Within HSE06//r²SCAN+rVV10, the reaction OH(surface) + HF(g) → F(surface) + H2O(g) on rearranged configuration of the OH-covered amorphous Al2O3 surface after exchange of 1.8 OH groups per nm² for F (1.11 nm² supercell) (remark: not checked against measurements; a lower structure may exist; one patch of a glass that a learned potential made) is found to have a coverage-averaged reaction energy, 0.9 nm⁻² → this coverage of -0.24 eV.
the reaction Ir(C2H4)2(Cp)* → Ir(C2H4)(Cp)* + C2H4* on Ir(211) was studied in r²SCAN+rVV10//rev-vdW-DF2 (remark: the same calculation in rev-vdW-DF2 missed its lab check; an adsorbate's ring lies on the surface, and has nearly left its metal; it probably has a faster way to split; only an estimate, as no saddle converged; further bonds break past the saddle), where its intrinsic activation energy of the surface step, from the adsorbed reactant equals 0.26 eV.
Within LAK with a full core hole on r²SCAN geometries, an O atom (neighbours In at 2.08 Å (which has 5 O), In at 2.15 Å (5 O), In at 2.15 Å (5 O), In at 2.42 Å (6 O)) in amorphous In-Ga oxide (In:Ga = 2:1) (defect-free, quenched sample 1, 1 eV broadening, energy scale calibrated to ZnO's measured peak) (remark: such values missed their lab check; a learned potential made the glass) is found to have an O K-edge XANES onset energy at σ = 0.25 Mb of 531.71 eV, an O K-edge XAS centroid (528–548 eV) of 538.27 eV, a 1st peak energy in O K-XANES (of 3 peaks) of 533.5 eV, an O K-edge NEXAFS peak energy (2nd peak out of 3) of 538.6 eV and an E_peak (O K-edge absorption, peak 3 of 3) of 544.9 eV.
Within rev-vdW-DF2 on r²SCAN+rVV10 geometries, the reaction Si-O + H2 → Si-H + H-O of one molecule with one Si-O bond in amorphous Al2SiO5 (at one 1.61 Å bond picked for a low product, with the attacked Si bonded to 4 O, and the leaving O to 1 Si and 1 Al at an angle of 113° to the bond) (remark: barely checked against measurements; a learned potential made the glass; other bonds change too; probably about 0.2 eV too low, to judge by coupled cluster on molecules; the search is unsure in glasses with a metal; the highest of 2 saddles) is found to have an energy of the activated complex relative to the free gas and the bare glass of 1.59 eV and a barrier to reaction from the molecule's energetically most favourable state beside the bond of 1.75 eV.